First-principles data

tetragonal CuGe2Te4 (P-42m, #111) | r²SCAN+rVV10 | Vzz at the Cu nucleus -0.68 ×10²¹ V/m² | copper electric field gradient (EFG) asymmetry parameter 0.00 | magnitude of CQ(Cu) 3.62 MHz | position of the highest-frequency peak in the copper NQR spectrum 1.81 MHz | Vzz at the Ge nucleus -0.56 ×10²¹ V/m² | germanium electric field gradient (EFG) asymmetry parameter 0.30